gaseous ReBr3 (name: rhenium tribromide) was studied in ωB97M-V without VV10//ωB97X-D3(BJ), where its dipole moment equals 0.74 D.